Calculated properties

compound, symmetry, case, method, calculated bandgap energy [eV]
Sr2NiPt3SiGe3, "P-4m2, no. 115", -, HSE06, 0.0
Ti2ZnAl3, "P6_3/mmc, no. 194", -, HSE06, 0.0
CsGaBr4, Pnma, "(100) surface, 12.2 Å film", PBEsol, 3.4
1T-hafnium(IV) telluride, "P-3m1, no. 164", -, LDA, 0.0
CuV2F12, "P-1, no. 2", -, HSE06+D3(BJ), 3.6
ordered In0.5Ga0.5P0.5As0.5(010) slab, "Pmm2, no. 25", 10.2 Å film, r2SCAN, 1.0
TiPtSe3Te, Cm, -, PBEsol+DMFT, 0.0
Mg3RhAg2, "P-3m1, no. 164", -, r2SCAN, 0.0
In3Se2S2, C2/m, "(110) surface, 7.4 Å film", PBEsol+D3(BJ), 0.0
KCuFCl2(100) slab, "I4/mcm, no. 140", 10.5 Å film, HSE06, 0.0
Mg4Pd5Au(110) slab, "P4/mmm, no. 123", 6.8 Å film, HSE03, 0.0
ZrPdSi(10-10) slab, "P-62m, no. 189", 22.8 Å film, r2SCAN, 0.0